| Compound | System | Method | Remark | Activation energy from the adsorbed reactant [eV] | Saddle-point energy with respect to the gaseous reactant [eV] |
|---|---|---|---|---|---|
| reaction chd* → cyclo[CH2CHCHCHCHCH]* + H* on Al-terminated γ-TiAl(110) | chd: 1,3-cyclohexadiene | r²SCAN+rVV10//rev-vdW-DF2 | the same calculation in rev-vdW-DF2 missed its lab check; the slab's lower magnetic state isn't used | 0.83 | 0.16 |